1. C13H10BrNO2 (P-1): r²SCAN with spin–orbit coupling spin splitting ΔEVB 0.00 meV, VB spin-splitting coefficient α 0.00 eV Å, conduction-electron spin splitting 0.00 meV, spin-splitting parameter α of the conduction band 0.00 eV Å